LDA gives a neutral technetium monovacancy (VTc) in cubic CaF$_6$Tc (Fm$\bar{3}$m) (32-site supercell, all Δμ = 0 relative to the elemental phases) a formation energy E$_f$ of 12.32 eV. PBEsol gives Pb substituting for Hf (site 1 of 2) in Hf5TiN6 (R32) (1 in 20) (remark: doubtful: two programs disagree under PBEsol) an energy of substitution of 7.25 eV. r²SCAN gives rhombohedral CrNaSe$_2$ (R3m) (remark: doubtful) a calculated VBM–CBM gap of 1.00 eV. HSE06 gives F substituting for O in SrCa2TeO6 (R-3) (1 in 18) an a of 5.947 Å, a cell parameter along the c axis of 14.41 Å and a volumetric strain based on volume per atom of 3.060 %. HSE06 predicts that TaPd8 (I4/mmm) (remark: doubtful: it includes the strain energy of another functional's geometry) has a formation energy from the elements of -0.43 eV atom⁻¹. r²SCAN predicts that an antimony dopant on a tellurium site (SbTe) in a sheet of HITeZr (substituted fraction x = 1/9) has an a of 3.779 Å, a distance between the outermost atomic planes of 4.216 Å, a mean dopant-site bond length (CN = 6) of 3.014 Å and a change in the in-plane area per atom of -0.499 %. LDA predicts that orthorhombic MgS$_2$TeZn$_2$(100) (Imm2) (film thickness 8.0 Å) has an ionization potential of 5.49 eV. r²SCAN predicts that rhombohedral chromium diboride(11$\bar{2}$0) (R$\bar{3}$m) (film thickness 5.8 Å) has an electronic density of states near the Fermi level (within about 0.2 eV) of 0.379 states/eV per atom, a spin polarization near E$_F$ of 18.58 % and a largest single-site spin moment (m$_{max}$) of 1.649 Bohr magnetons. HSE06 predicts that the (11-20) surface of Ti4C2SbP (P-6m2) (6.3 Å film) has an electronic density of states near the Fermi level (within about 0.2 eV) of 0.377 states/eV per atom. r²SCAN gives monoclinic BrTe$_2$ThTl (P2$_1$/m) a mean atomic volume of 40.4 Å³ per atom. rVV10 gives Bi substituting for Sn (site 2 of 2) in Zr2Sn3S10 (P-3m1) (1 in 9) (remark: doubtful) a total magnetization of the cell of 0.087 Bohr magnetons and a largest single-site spin moment (m$_{max}$) of 0.009 Bohr magnetons. PBEsol+D3(BJ)-ATM predicts that a (10$\bar{1}$0) thin film of RhSb$_2$Sr$_6$ (around 8 Å in thickness, indices relative to the ordered structure's axes, outermost Sr exchanged for Ca) has an electronic density of states near the Fermi level (within about 0.2 eV) of 0.515 states/eV per atom. r²SCAN gives tetragonal Mo$_2$TaW(110) (P4/mmm) (film thickness 9.0 Å) a mean nearest-neighbour (NN) spacing of 2.676 Å, a slab thickness between the outermost nuclei of 6.669 Å and a shortest interatomic distance of 2.621 Å. LDA predicts that tetragonal Ga$_4$RhSc$_5$(110) (P4/mmm) (film thickness 9.3 Å) has a calculated VBM–CBM gap of 0.00 eV. PBEsol predicts that a neutral Zn vacancy (13-fold site) in NiAg2Zn5 (I4/mmm) (32-atom cell, from the pure elements) has a formation energy E$_f$ of 0.17 eV. MACE-MPA-0 (machine-learned potential) gives tetragonal Ag$_6$O$_8$SSn (I4$_1$/amd) a C$_{44}$ of 19.99 GPa, a max. Γ phonon freq. (computed cell) of 956.9 cm-1, a VRH Poisson's ratio of 0.350, an aggregate compressional wave velocity V$_P$ of 3.537 km s⁻¹, a v$_t$ (polycrystal) of 1.698 km s⁻¹ and a θ$_D$^el of 229.0 K.